First-principles data

Q: What does DFT (r2SCAN) give for the Cu 2p core level of CuIn2AsTe2 (space group I-4m2, no. 119) (reference: copper, in space group 225)?
A: The EB referred to the valence-band maximum (VBM) is 932.55 eV, the core-level shift is -0.15 eV, the initial-state contribution to the binding energy shift is -1.06 eV and the final-state contribution to the core-level shift is 0.91 eV.

Q: What does hybrid DFT (HSE06) give for the P 2p3/2 core level of CdInPS (space group R3m, no. 160)?
A: The EB referred to the valence-band maximum (VBM) is 127.50 eV.